DFT results

crystal; symmetry; method; density of states within about 0.2 eV of the Fermi level [states/eV per atom]
Ga₄NPAs₂; P-42m, tetragonal; LDA; 0.083